At the r2SCAN meta-GGA level, the (111) surface of TmPd₂Si (Pnma) shows a γ_surf of 1.6 J/m^2.